Formula  Case  Method  Remark  Result
uncovered (110) face of tungsten  surface W atom (bonded to 10 W, and to C and W of the adsorbate; level with the adsorbate-free surface's top heavy atom) beside the adsorbed product of the step W(CO)5* → W(CO)4* + CO* (earlier: W(CO)6 dissociates at its bond to CO), adsorbate coverage of 0.88 per nm²  PBEsol ΔSCF on r2SCAN+rVV10 geometries  its lab check passed, but had no case like this; the product may have lower forms  core-level W 4f7/2 binding energy (from the Fermi level, calibrated to one measured line) 31.05 eV; core-level W 4f7/2 binding-energy shift (relative to the substrate's own line) -0.35 eV
Hf0.5Zr0.5O2 (orthorhombic) between two W(001) contacts  W atom (bonded to 1 N at 1.90 Å and 9 W at 2.66 to 3.40 Å; bonded to the added N; in the electrode's outer plane that the polarization points away from) at N on O's site (1.8 Å into the orthorhombic Hf0.5Zr0.5O2 from the electrode's outer plane that the polarization points away from) in a stack  PBEsol ΔSCF on r2SCAN geometries  atoms' shifts narrowly missed their lab check; one small model of the interface  core-level W 4f7/2 binding energy (from the Fermi level, calibrated to one measured line) 30.99 eV; core-level W 4f binding-energy shift (relative to the mean line inside the electrode without the defect) -0.04 eV; initial-state part of the W 4f shift (relative to the mean line inside the electrode without the defect) 0.07 eV; final-state (screening) part of the W 4f shift (relative to the mean line inside the electrode without the defect) -0.11 eV